Ti4AuAsN2 (P-6m2) by MACE-MPA-0 (machine-learned potential) => C$_{44}$ 68.79 GPa, polycrystalline Poisson's ratio ν (Hill average) 0.314, polycrystalline longitudinal elastic wave velocity v$_{l}$ 5.866 km s⁻¹, transverse wave speed c$_{T}$ in a polycrystalline solid 3.057 km s⁻¹, θ$_{D}$ from the mean sound velocity 429.9 K
Co3 Cu1 Pt4 (No. 123) by EAM (force field) => C$_{44}$ 93.45 GPa, polycrystalline Poisson's ratio ν (Hill average) 0.371, polycrystalline longitudinal elastic wave velocity v$_{l}$ 4.331 km s⁻¹, transverse wave speed c$_{T}$ in a polycrystalline solid 1.958 km s⁻¹, θ$_{D}$ from the mean sound velocity 280.6 K
Al2 Ga2 N7 Sc3 (No. 160) by PET-OMAD-S (machine-learned potential) => C$_{44}$ 129.6 GPa, polycrystalline Poisson's ratio ν (Hill average) 0.229, polycrystalline longitudinal elastic wave velocity v$_{l}$ 8.948 km s⁻¹, transverse wave speed c$_{T}$ in a polycrystalline solid 5.304 km s⁻¹, θ$_{D}$ from the mean sound velocity 816.1 K
Sc2Hf2CoIrCu2 (P-4m2) by PET-OMat-S (machine-learned potential) => C$_{44}$ 59.44 GPa, polycrystalline Poisson's ratio ν (Hill average) 0.343, polycrystalline longitudinal elastic wave velocity v$_{l}$ 4.363 km s⁻¹, transverse wave speed c$_{T}$ in a polycrystalline solid 2.132 km s⁻¹, θ$_{D}$ from the mean sound velocity 279.0 K
Al3 Cu3 Ir1 (No. 160) by SevenNet-l3i5 (machine-learned potential) => C$_{44}$ 51.53 GPa, polycrystalline Poisson's ratio ν (Hill average) 0.332, polycrystalline longitudinal elastic wave velocity v$_{l}$ 5.317 km s⁻¹, transverse wave speed c$_{T}$ in a polycrystalline solid 2.667 km s⁻¹, θ$_{D}$ from the mean sound velocity 372.7 K
Ag8 Bi1 Ca2 Sb1 (No. 115) by MACE-MPA-0 (machine-learned potential) => C$_{44}$ 21.95 GPa, polycrystalline Poisson's ratio ν (Hill average) 0.348, polycrystalline longitudinal elastic wave velocity v$_{l}$ 3.180 km s⁻¹, transverse wave speed c$_{T}$ in a polycrystalline solid 1.534 km s⁻¹, θ$_{D}$ from the mean sound velocity 183.1 K
Mo1 Pt4 (No. 139) by EAM (force field) => C$_{44}$ 69.46 GPa, polycrystalline Poisson's ratio ν (Hill average) 0.398, polycrystalline longitudinal elastic wave velocity v$_{l}$ 3.970 km s⁻¹, transverse wave speed c$_{T}$ in a polycrystalline solid 1.635 km s⁻¹, θ$_{D}$ from the mean sound velocity 222.3 K
Pb1 S4 Sr3 (No. 123), in the Sr$_{3}$CaS$_{4}$ lattice by PET-OMat-S+D3(BJ) (machine-learned potential) => C$_{44}$ 21.25 GPa, polycrystalline Poisson's ratio ν (Hill average) 0.262, polycrystalline longitudinal elastic wave velocity v$_{l}$ 4.703 km s⁻¹, transverse wave speed c$_{T}$ in a polycrystalline solid 2.670 km s⁻¹, θ$_{D}$ from the mean sound velocity 299.0 K